Calculated properties

compound  space group  method  ε_misfit for the best simple lattice match to Ni(001) without symmetry breaking [%]
RbMnCl3  Pm-3m  r2SCAN+U  3.0